DFT results

YZnAsO (P4/nmm) / DFT (r2SCAN) / root-mean-square displacement of Y along one axis at 0 K 0.038 Å / root-mean-square displacement of Zn along one axis at 0 K 0.048 Å / root-mean-square displacement of As along one axis at 0 K 0.043 Å / root-mean-square displacement of O along one axis at 0 K 0.054 Å
Y4MgV3O12 (P-1) / r2SCAN+U / root-mean-square displacement of Y along one axis at 0 K 0.036 Å / root-mean-square displacement of Mg along one axis at 0 K 0.047 Å / root-mean-square displacement of V along one axis at 0 K 0.036 Å / root-mean-square displacement of O along one axis at 0 K 0.054 Å
Li2CrCl4 (C2/c) / r2SCAN+U / root-mean-square displacement of Li along one axis at 0 K 0.103 Å / root-mean-square displacement of Cr along one axis at 0 K 0.053 Å / root-mean-square displacement of Cl along one axis at 0 K 0.061 Å
layered LiCrO2 / r2SCAN+U / root-mean-square displacement of Li along one axis at 0 K 0.088 Å / root-mean-square displacement of Cr along one axis at 0 K 0.035 Å / root-mean-square displacement of O along one axis at 0 K 0.050 Å
Mg2MnO4 (Cmmm) / r2SCAN+U / root-mean-square displacement of Mg along one axis at 0 K 0.049 Å / root-mean-square displacement of Mn along one axis at 0 K 0.034 Å / root-mean-square displacement of O along one axis at 0 K 0.050 Å
KGa2Cl7 (Pna2_1) / r2SCAN+rVV10 / root-mean-square displacement of K along one axis at 0 K 0.079 Å / root-mean-square displacement of Ga along one axis at 0 K 0.052 Å / root-mean-square displacement of Cl along one axis at 0 K 0.070 Å
Mg4Sb2O9 (P-3c1) / DFT (r2SCAN) / root-mean-square displacement of Mg along one axis at 0 K 0.049 Å / root-mean-square displacement of Sb along one axis at 0 K 0.028 Å / root-mean-square displacement of O along one axis at 0 K 0.052 Å
Ag2CdSnS4 (Pmn21) / r2SCAN+rVV10 / root-mean-square displacement of Ag along one axis at 0 K 0.058 Å / root-mean-square displacement of Cd along one axis at 0 K 0.050 Å / root-mean-square displacement of Sn along one axis at 0 K 0.041 Å / root-mean-square displacement of S along one axis at 0 K 0.056 Å
Zn3Ga2Se6 (R3) / DFT (r2SCAN) / root-mean-square displacement of Zn along one axis at 0 K 0.049 Å / root-mean-square displacement of Ga along one axis at 0 K 0.044 Å / root-mean-square displacement of Se along one axis at 0 K 0.043 Å
K2ReI6 (P2_1/c) / r2SCAN+rVV10 / root-mean-square displacement of K along one axis at 0 K 0.075 Å / root-mean-square displacement of Re along one axis at 0 K 0.038 Å / root-mean-square displacement of I along one axis at 0 K 0.049 Å
hexagonal Nd(OH)3 / DFT (r2SCAN) / root-mean-square displacement of Nd along one axis at 0 K 0.033 Å / root-mean-square displacement of O along one axis at 0 K 0.063 Å / root-mean-square displacement of H along one axis at 0 K 0.158 Å
SrMoO3 (P2_1/m) / r2SCAN+U / root-mean-square displacement of Sr along one axis at 0 K 0.042 Å / root-mean-square displacement of Mo along one axis at 0 K 0.030 Å / root-mean-square displacement of O along one axis at 0 K 0.059 Å
Sr2Np2O7 (P21/m) / DFT (r2SCAN) / root-mean-square displacement of Sr along one axis at 0 K 0.040 Å / root-mean-square displacement of Np along one axis at 0 K 0.026 Å / root-mean-square displacement of O along one axis at 0 K 0.061 Å
Tl4HgBr6 (P4/mnc) / r2SCAN+rVV10 / root-mean-square displacement of Tl along one axis at 0 K 0.049 Å / root-mean-square displacement of Hg along one axis at 0 K 0.048 Å / root-mean-square displacement of Br along one axis at 0 K 0.054 Å
BaBiMgF7 (P2_1/c) / DFT (r2SCAN) / root-mean-square displacement of Ba along one axis at 0 K 0.041 Å / root-mean-square displacement of Bi along one axis at 0 K 0.033 Å / root-mean-square displacement of Mg along one axis at 0 K 0.053 Å / root-mean-square displacement of F along one axis at 0 K 0.069 Å
cementite-type Co3C / DFT (r2SCAN) / root-mean-square displacement of Co along one axis at 0 K 0.039 Å / root-mean-square displacement of C along one axis at 0 K 0.060 Å
Sc4SeS2 (R-3m) / DFT (r2SCAN) / root-mean-square displacement of Sc along one axis at 0 K 0.048 Å / root-mean-square displacement of Se along one axis at 0 K 0.039 Å / root-mean-square displacement of S along one axis at 0 K 0.048 Å
Pb2CdTeO6 (C2/c) / DFT (r2SCAN) / root-mean-square displacement of Pb along one axis at 0 K 0.036 Å / root-mean-square displacement of Cd along one axis at 0 K 0.038 Å / root-mean-square displacement of Te along one axis at 0 K 0.029 Å / root-mean-square displacement of O along one axis at 0 K 0.062 Å
perovskite-type LaRh3B / DFT (r2SCAN) / root-mean-square displacement of La along one axis at 0 K 0.034 Å / root-mean-square displacement of Rh along one axis at 0 K 0.037 Å / root-mean-square displacement of B along one axis at 0 K 0.060 Å
BaCrF5 (P2_12_12_1) / r2SCAN+U / root-mean-square displacement of Ba along one axis at 0 K 0.039 Å / root-mean-square displacement of Cr along one axis at 0 K 0.040 Å / root-mean-square displacement of F along one axis at 0 K 0.065 Å
AlPSe4 (P-42c) / r2SCAN+rVV10 / root-mean-square displacement of Al along one axis at 0 K 0.058 Å / root-mean-square displacement of P along one axis at 0 K 0.050 Å / root-mean-square displacement of Se along one axis at 0 K 0.051 Å
K2NaGaP2 (Ibam) / r2SCAN+rVV10 / root-mean-square displacement of K along one axis at 0 K 0.066 Å / root-mean-square displacement of Na along one axis at 0 K 0.067 Å / root-mean-square displacement of Ga along one axis at 0 K 0.044 Å / root-mean-square displacement of P along one axis at 0 K 0.055 Å
K3B6O10Cl (R3m) / DFT (r2SCAN) / root-mean-square displacement of K along one axis at 0 K 0.062 Å / root-mean-square displacement of B along one axis at 0 K 0.052 Å / root-mean-square displacement of O along one axis at 0 K 0.057 Å / root-mean-square displacement of Cl along one axis at 0 K 0.072 Å
BaCuInSe3 (Cmcm) / r2SCAN+rVV10 / root-mean-square displacement of Ba along one axis at 0 K 0.042 Å / root-mean-square displacement of Cu along one axis at 0 K 0.054 Å / root-mean-square displacement of In along one axis at 0 K 0.043 Å / root-mean-square displacement of Se along one axis at 0 K 0.045 Å
FeIrBr6 (P-31c) / r2SCAN+U+rVV10 / root-mean-square displacement of Fe along one axis at 0 K 0.048 Å / root-mean-square displacement of Ir along one axis at 0 K 0.032 Å / root-mean-square displacement of Br along one axis at 0 K 0.046 Å
RbW3Cl9 (P-3) / r2SCAN+U / root-mean-square displacement of Rb along one axis at 0 K 0.066 Å / root-mean-square displacement of W along one axis at 0 K 0.037 Å / root-mean-square displacement of Cl along one axis at 0 K 0.060 Å
antifluorite Li2S (Fm-3m) / DFT (r2SCAN) / root-mean-square displacement of Li along one axis at 0 K 0.088 Å / root-mean-square displacement of S along one axis at 0 K 0.053 Å
Ba2Cu3O5 (Cmmm) / DFT (r2SCAN) / root-mean-square displacement of Ba along one axis at 0 K 0.036 Å / root-mean-square displacement of Cu along one axis at 0 K 0.040 Å / root-mean-square displacement of O along one axis at 0 K 0.061 Å
PrIr2Ge2 (P4/nmm) / DFT (r2SCAN) / root-mean-square displacement of Pr along one axis at 0 K 0.035 Å / root-mean-square displacement of Ir along one axis at 0 K 0.030 Å / root-mean-square displacement of Ge along one axis at 0 K 0.038 Å
Mn2Ru(CN)6 (P-31m) / DFT (r2SCAN) / root-mean-square displacement of Mn along one axis at 0 K 0.048 Å / root-mean-square displacement of Ru along one axis at 0 K 0.035 Å / root-mean-square displacement of C along one axis at 0 K 0.061 Å / root-mean-square displacement of N along one axis at 0 K 0.069 Å
BaLa2PdO5 (P4/mbm) / DFT (r2SCAN) / root-mean-square displacement of Ba along one axis at 0 K 0.041 Å / root-mean-square displacement of La along one axis at 0 K 0.032 Å / root-mean-square displacement of Pd along one axis at 0 K 0.032 Å / root-mean-square displacement of O along one axis at 0 K 0.063 Å
CsTbCdSe3 (Cmcm) / r2SCAN+rVV10 / root-mean-square displacement of Cs along one axis at 0 K 0.050 Å / root-mean-square displacement of Tb along one axis at 0 K 0.037 Å / root-mean-square displacement of Cd along one axis at 0 K 0.044 Å / root-mean-square displacement of Se along one axis at 0 K 0.044 Å